PdPt3Ge2Si2 in Cc
functional: PBE
mean nearest-neighbour (NN) distance of palladium for a coordination number of 6: 2.584 angstrom
mean nearest-neighbour (NN) distance of platinum for a coordination number of 6: 2.573 angstrom